{"formula": "monoclinic LiUI₄Cl₂", "sg": "No. 5", "xc": "r2SCAN+rVV10", "formation enthalpy [eV/atom]": -1.35}
{"formula": "W2Co3Si", "sg": "P63/mmc", "xc": "r2SCAN", "formation enthalpy [eV/atom]": -0.17}
{"formula": "monoclinic Y₂ScZrP₄", "sg": "No. 10", "xc": "r2SCAN", "formation enthalpy [eV/atom]": -1.75}
{"formula": "orthorhombic La₂CoPt", "sg": "No. 38", "xc": "r2SCAN", "formation enthalpy [eV/atom]": -0.56}
{"formula": "monoclinic Tl₂TaBr₂Cl₄", "sg": "No. 12", "xc": "r2SCAN+rVV10", "formation enthalpy [eV/atom]": -1.32}
{"formula": "trigonal Mg₃RuZn₈", "sg": "No. 156", "xc": "r2SCAN", "formation enthalpy [eV/atom]": -0.15}
{"formula": "monoclinic NiRuS₄", "sg": "No. 14", "xc": "r2SCAN", "formation enthalpy [eV/atom]": -0.55}
{"formula": "cubic trilithium antimonide", "xc": "r2SCAN", "formation enthalpy [eV/atom]": -0.73}
{"formula": "trigonal Ca₃In₂Ga", "sg": "No. 164", "xc": "r2SCAN", "formation enthalpy [eV/atom]": -0.53}
{"formula": "Cs2RbCmF6", "sg": "Fm-3m", "xc": "r2SCAN", "formation enthalpy [eV/atom]": -3.42}
{"formula": "rhombohedral Mg₂Mn₃O₈", "sg": "No. 160", "xc": "r2SCAN+U", "formation enthalpy [eV/atom]": -2.21}
{"formula": "La2RuIr3Si4", "sg": "P-4m2", "xc": "r2SCAN", "formation enthalpy [eV/atom]": -1.06}
{"formula": "trigonal Zr₃I₂Br₄", "sg": "No. 156", "xc": "r2SCAN+rVV10", "formation enthalpy [eV/atom]": -1.32}
{"formula": "tetragonal TaNi₁₅Cu₄", "sg": "No. 123", "xc": "r2SCAN", "formation enthalpy [eV/atom]": -0.02}
{"formula": "orthorhombic VNiPd", "sg": "No. 44", "xc": "r2SCAN", "formation enthalpy [eV/atom]": -0.22}
{"formula": "tetragonal Hf₄AlP", "sg": "No. 97", "xc": "r2SCAN", "formation enthalpy [eV/atom]": -0.75}